First-principles data

* zinc-blende GaP (F-43m): revPBE computed energy band gap 1.66 eV; vs observed: band gap = 2.24 eV (p-type)